Computed values

Rb₃LaCl₆ (space group R3̄, no. 148) by r2SCAN+rVV10 => E(VB) − E(VB−1) 0.00 eV
CaLaON (space group P4/mmm, no. 123) by r²SCAN => cell volume per atom 17 Å³/atom
MnPd3Au (space group C2/c) by r²SCAN => nearest-neighbour bond length d(Mn–Pd) 2.75 angstrom, nearest-neighbour bond length d(Pd–Au) 2.77 angstrom
CaGaBi₂ (space group P4/mmm, no. 123) by r2SCAN+rVV10 => average net Bader charge per Ca atom 1.36 e, average net Bader charge per Ga atom -0.16 e, average net Bader charge per Bi atom -0.60 e
AgAu₄Zn₁₅ (space group P4/mmm, no. 123) by r²SCAN => average net Bader charge per Ag atom -0.35 e, average net Bader charge per Au atom -0.90 e, average net Bader charge per Zn atom 0.26 e
La₂PdPt₄Ga₃ (space group P4̄m2, no. 115) by r²SCAN => La 5d PDOS at EF (states/eV/La atom) 0.48, La 4f PDOS at EF (states/eV/La atom) 0.075, Pd 4d PDOS at EF (states/eV/Pd atom) 0.23, Pt 5d PDOS at EF (states/eV/Pt atom) 0.19, Ga 4s PDOS at EF (states/eV/Ga atom) 0.071, Ga 4p PDOS at EF (states/eV/Ga atom) 0.37
TlScW₂O₈ (space group C2/c, no. 15) by r²SCAN => E_form -2.5 eV/atom
Fr₂PuO₄ (space group I4/mmm, no. 139) by r²SCAN => calculated energy band gap 0.5 eV